{"formula": "manganese iron germanide MnFe2Ge", "sg": "Fm-3m, No. 225", "case": "(110) facet, 7.9 Å film", "xc": "DFT (PBEsol)", "remark": "doubtful", "WF [eV]": 4.73}
{"formula": "TaH2", "case": "(111) film, about 10 Å thick, with Cl for the outermost H", "xc": "HSE06 hybrid DFT", "WF [eV]": 3.54}
{"formula": "Nb4TaCN4", "sg": "I4mm, No. 107", "case": "(110) facet, 6.6 Å film", "xc": "DFT (PBEsol)", "WF [eV]": 3.32}
{"formula": "zirconium tungsten molybdenum nitride ZrWMoN2", "sg": "Cc, No. 9", "case": "(010) facet, 5.2 Å film", "xc": "r2SCAN meta-GGA", "WF [eV]": 3.35}
{"formula": "Y-Co-Ag compound Y4CoAg", "sg": "C2/c, No. 15", "case": "(100) facet, 12.2 Å film", "xc": "vdW-DF-cx", "WF [eV]": 2.93}
{"formula": "Y-Pd-Ag compound Y4Pd2Ag", "sg": "R-3m, No. 166", "case": "(10-11) facet, 4.2 Å film", "xc": "BLYP", "WF [eV]": 1.39}
{"formula": "V2NAs", "sg": "P63/mmc, No. 194", "case": "(11-20) facet, 7.6 Å film", "xc": "r2SCAN+rVV10", "WF [eV]": 4.73}
{"formula": "MnIr2Al3", "sg": "P4/mmm", "case": "(110) surface, 8.3 Å film", "xc": "r2SCAN+rVV10", "WF [eV]": 4.91}